Calculated properties

ωB97M-V/SMD//B3LYP-D4 with no outer waters run on [HfF(OH)₅]²⁻ anion in water, octahedrally coordinated, singlet spin state finished: Hf IAO atomic charge = 1.66 e, Knizia IAO charge on the ligated F atom = -0.65 e, mean IAO fragment charge per hydroxido ligand = -0.60 e, net atomic charge of the most positive H from IAO population analysis = 0.376 e
ωB97M-V/SMD//B3LYP-D4 with no outer waters run on [Hf(HPO₄)(H₂PO₄)(OH)(H₂O)₃] species in an aqueous medium, pentagonal bipyramidal, singlet, ligand bound by 3 phosphoryl O, protonated at phosphoryl O ×3; ligand, in any protonation state: phosphate finished: Hf IAO atomic charge = 1.69 e, IAO charge on the H₂PO₄ ligand = -0.61 e, IAO charge on the HPO₄ ligand = -1.36 e, mean net charge per inner-sphere water molecule in the intrinsic atomic orbital basis = 0.22 e, intrinsic atomic orbital (IAO) charge of the hydroxo ligand = -0.38 e, net atomic charge of the most positive H from IAO population analysis = 0.447 e
ωB97M-V/SMD//B3LYP-D4 with no outer waters run on aqueous [HfF(OH)2(H2O)4]⁺, pentagonal bipyramidal, singlet finished: Hf IAO atomic charge = 1.75 e, Knizia IAO charge on the ligated F atom = -0.58 e, mean IAO fragment charge per hydroxido ligand = -0.48 e, mean net charge per inner-sphere water molecule in the intrinsic atomic orbital basis = 0.20 e, net atomic charge of the most positive H from IAO population analysis = 0.442 e
ωB97M-V/SMD//B3LYP-D4 with no outer waters run on aqueous species Hf(C₃H₂O₄)(H₂O)₆²⁺, square antiprismatic, singlet, ligand bound by 2 carboxyl O; ligand, in any protonation state: malonate finished: Hf IAO atomic charge = 1.82 e, intrinsic atomic orbital charge on the malonate ligand = -1.18 e, mean net charge per inner-sphere water molecule in the intrinsic atomic orbital basis = 0.23 e, net atomic charge of the most positive H from IAO population analysis = 0.451 e